Simulation summary

Ga4SnSe7 (Pc), neutral selenium monovacancy (V_{Se}) (site 6 of 7), 24-atom cell, from the pure elements by DFT-LDA (remark: doubtful: it includes the strain energy of another functional's geometry) => formation energy 2.26 eV
ordered Mg0.75Zn0.25O (Cmmm), neutral zinc-on-magnesium antisite defect (Zn_{Mg}) (site 2 of 2), 32-atom cell, from the pure elements by GGA-PBEsol => formation energy 2.82 eV
calcite-type indium(III) borate, neutral boron monovacancy (V_{B}), 40-atom cell, from the pure elements by GGA-PBEsol => formation energy 10.77 eV
TiLa2ZnO6 (R-3), neutral zinc-on-lanthanum antisite defect (Zn_{La}), 30-atom cell, from the pure elements by DFT-LDA (remark: doubtful: it includes the strain energy of another functional's geometry) => formation energy 8.41 eV
ordered In0.5Ga0.5N (P3m1), neutral nitrogen monovacancy (V_{N}) (next to 1 Ga and 3 In), 32-atom cell, from the pure elements by GGA-PBEsol => formation energy 1.63 eV
Zr2TiHfSi4O16 (C2), neutral silicon monovacancy (V_{Si}) (site 1 of 3), 24-atom cell, from the pure elements by MACE-MPA-0 (machine-learned potential) => formation energy 12.63 eV
In2CdPdLi4 (R3m), neutral cadmium monovacancy (V_{Cd}), 32-atom cell, from the pure elements by GGA-PBEsol (remark: doubtful: it includes the strain energy of another functional's geometry) => formation energy 1.18 eV
AuPd (R-3m), neutral hydrogen interstitial (H_{i}), 32-atom cell, Au-rich by r²SCAN => formation energy -0.16 eV
ordered Ba0.25Sr0.75 (Fm-3m), neutral native barium interstitial (Ba_{i}), 32-atom cell, Ba-rich by r2SCAN+SOC (remark: doubtful: it includes the strain energy of another functional's geometry) => formation energy 1.34 eV
zirconium(III) nitride (P6_3/mmc), neutral zirconium monovacancy (V_{Zr}), 36-atom cell, Zr-rich by PET-OMAD-S (machine-learned potential) => formation energy 5.26 eV
ordered Hf0.8Zr0.2N (R-3m), neutral nitrogen monovacancy (V_{N}) (site 2 of 3), 40-atom cell, from the pure elements by r²SCAN (remark: doubtful: it includes the strain energy of another functional's geometry) => formation energy 3.52 eV
In2Sc2YN5 (R-3m), neutral indium-on-scandium antisite defect (In_{Sc}), 30-atom cell, from the pure elements by GGA-PBE (remark: doubtful: it includes the strain energy of another functional's geometry) => formation energy 4.75 eV
LiSb (P4/mmm), neutral antimony-on-lithium antisite defect (Sb_{Li}), 32-atom cell, Li-rich by rSCAN (remark: doubtful: it includes the strain energy of another functional's geometry) => formation energy 3.11 eV
HfGeTe4 (Cmc21), neutral Te vacancy (site 2 of 4), 36-atom cell, from the pure elements by PBE+D3(BJ) (remark: doubtful) => formation energy 0.76 eV
RbNiCl3 (P63/mmc), neutral Cl vacancy, 30-atom cell, from the pure elements by r²SCAN => formation energy 2.59 eV
Sn3Pb3S3Te2Se (Cm), neutral sulfur monovacancy (V_{S}) (site 1 of 2), 36-atom cell, from the pure elements by GGA-PBEsol => formation energy 2.00 eV
Cd2SnO4 (Pbam), neutral Sn-on-Cd antisite, 28-atom cell, from the pure elements by SevenNet-l3i5+D3(BJ) (machine-learned potential) => formation energy 0.39 eV
Zn2MgO3 (P3m1), neutral hydrogen interstitial (H_{i}), 36-atom cell, from the pure elements by GGA-PBEsol (remark: doubtful: it includes the strain energy of another functional's geometry) => formation energy 0.88 eV
MoNb (Cmmm), neutral molybdenum monovacancy (V_{Mo}), under -1.5% of biaxial strain in the (100) plane, 32-atom cell, Nb-rich by GGA-PBEsol => formation energy 3.53 eV
Al3Ga2ScN6 (Cm), neutral nitrogen monovacancy (V_{N}) (site 2 of 6), 36-atom cell, from the pure elements by RPBE (remark: doubtful: it includes the strain energy of another functional's geometry) => formation energy 4.20 eV
zinc-blende gallium mononitride, neutral gallium monovacancy (V_{Ga}), 32-atom cell, N-rich by GGA-PBEsol => formation energy 6.28 eV
rutile germanium(IV) oxide (P4_2/mnm), neutral hydrogen interstitial (H_{i}), 24-atom cell, Ge-rich by DFT-LDA (remark: doubtful: it includes the strain energy of another functional's geometry) => formation energy 1.32 eV
MoTaN2 (P-3m1), neutral nitrogen monovacancy (V_{N}), 36-atom cell, from the pure elements by MACE-MPA-0 (machine-learned potential) => formation energy 1.96 eV
Nb5CN4 (I4/m), neutral Nb vacancy (next to 1 C and 5 N), 30-atom cell, from the pure elements by r²SCAN (remark: doubtful: it includes the strain energy of another functional's geometry) => formation energy 0.59 eV
stishovite (silicon(IV) oxide) (P4_2/mnm), neutral native oxygen interstitial (O_{i}), 24-atom cell, Si-rich by GGA-PBEsol => formation energy 9.53 eV
SnCd2GeO6 (R3), neutral germanium monovacancy (V_{Ge}), 40-atom cell, from the pure elements by PET-OMat-S (machine-learned potential) => formation energy 10.27 eV
Mo2W2GeSi7 (Pm), neutral silicon monovacancy (V_{Si}) (site 7 of 7), 24-atom cell, from the pure elements by GGA-PBEsol => formation energy 3.17 eV
ordered GaP0.2As0.8 (Cm), neutral gallium monovacancy (V_{Ga}) (site 2 of 5), 30-atom cell, from the pure elements by GGA-PBEsol (remark: doubtful) => formation energy 2.98 eV
ordered PbS0.5Se0.5 (R-3m), neutral native lead interstitial (Pb_{i}), 28-atom cell, from the pure elements by r²SCAN => formation energy 2.70 eV
spinel V2CoO4, neutral oxygen monovacancy (v_{O}), 28-atom cell, from the pure elements by GGA-PBEsol (remark: doubtful) => formation energy 4.62 eV
AlGaLi2Te4 (I-4), neutral aluminum-on-gallium antisite defect (Al_{Ga}), 32-atom cell, from the pure elements by AM05 (remark: doubtful: it includes the strain energy of another functional's geometry) => formation energy -0.25 eV
ordered Sc0.5Al0.5N (P3m1), neutral native aluminum interstitial (Al_{i}), 36-atom cell, from the pure elements by PET-OMAD-S (machine-learned potential) => formation energy 3.99 eV